DFT results

Formula & System & Method & Bond angle between the newly attached and departing groups [°] \\
\hline
the intermediate in the aqueous cleavage of the Nb-O bond of NbO(OH)2-ONbO(OH)2 (a cluster model of Nb2O5) by HF & 3 further explicit waters, etchant at 1 mol/L, a path on which the metal first binds the new group; at this point: with the bond whole and a new group other than water on the metal & B3LYP-D4/C-PCM & 98 \\
intermediate in the aqueous cleavage of the Ga-O bond of Ga(OH)2(H2O)-OSn(OH)3 (a cluster model of an oxide of In, Ga, Zn or Sn, such as IGZO or ITO) by HF & 3 further explicit waters, etchant at 1 mol/L, a path on which the metal first binds the new group; at this point: with the bond whole and a new group other than water on the metal & B3LYP-D4/C-PCM & 122 \\